DFT results

Ti3VC2As2 (P3m1), on the lattice of Ti3VC2Sb2 by r2SCAN+D3(BJ)+SOC => N(E) within ~0.2 eV of E_F 0.485 states/eV per atom
NiPt5Fe2 (I4/mmm), -1.2% biaxial strain in the (001) plane by r2SCAN meta-GGA => N(E) within ~0.2 eV of E_F 0.654 states/eV per atom, degree of spin polarisation around E_F -38.54 %, largest atomic spin magnetic moment 3.522 μB, strain-induced change in total energy 4.009 meV per atom, mean in-plane normal stress in the tension-positive convention -3.895 GPa
MoP (Cmcm) by HSE06 hybrid DFT => N(E) within ~0.2 eV of E_F 0.450 states/eV per atom, average v_F 6.416 10⁵ m/s
Sc₂IrAg (Fm3̄m) by r2SCAN meta-GGA => N(E) within ~0.2 eV of E_F 0.546 states/eV per atom, average v_F 5.111 10⁵ m/s, modulus of rigidity (Hill average) 41.61 GPa, E_VRH 112.9 GPa, elastic stiffness coefficient c11 172.1 GPa, elastic stiffness coefficient c12 111.6 GPa
Ti4FeNi (P4/mmm) by DFT-LDA => N(E) within ~0.2 eV of E_F 0.947 states/eV per atom
V₂WRh (P4/mmm), cell parameters taken from Ti₂WRh by OFR2 => N(E) within ~0.2 eV of E_F 1.219 states/eV per atom, average v_F 2.153 10⁵ m/s
YAgSn (F4̄3m) by HSE06 hybrid DFT => N(E) within ~0.2 eV of E_F 0.095 states/eV per atom, modulus of rigidity (Hill average) 38.20 GPa, E_VRH 97.89 GPa, elastic stiffness coefficient c11 115.5 GPa, elastic stiffness coefficient c12 54.19 GPa, elastic stiffness coefficient c44 44.24 GPa
ZnNi (R3̄m) by PBEsol+SOC => N(E) within ~0.2 eV of E_F 0.711 states/eV per atom
TaN₂F₄ (P1̄), under uniaxial strain of -1.5% in the [001] direction by DFT-LDA => N(E) within ~0.2 eV of E_F 0.661 states/eV per atom
PdTe₅ (P2/m) by HSE06 hybrid DFT => N(E) within ~0.2 eV of E_F 0.294 states/eV per atom
NbTaB2 (Pmc21) by SG4 => N(E) within ~0.2 eV of E_F 0.206 states/eV per atom
La₂PtCu (Amm2) by r2SCAN+rVV10 => N(E) within ~0.2 eV of E_F 0.900 states/eV per atom, average v_F 3.970 10⁵ m/s
NiCoSi2 (P21), on the lattice of IrCoSi2 by r2SCAN meta-GGA => N(E) within ~0.2 eV of E_F 0.447 states/eV per atom
HgPb₂Sn₂Te₅ (Imm2) by HSE06 hybrid DFT => N(E) within ~0.2 eV of E_F 0.166 states/eV per atom
PdB (Cmcm) by DFT-LDA => N(E) within ~0.2 eV of E_F 0.321 states/eV per atom, average v_F 5.751 10⁵ m/s
Cu₄Si (I4/m), +2.25% strain along [001], no Poisson relaxation by optB88-vdW => N(E) within ~0.2 eV of E_F 0.276 states/eV per atom, strain-induced change in total energy 3.063 meV per atom, uniaxial stress σ (positive in tension) 3.788 GPa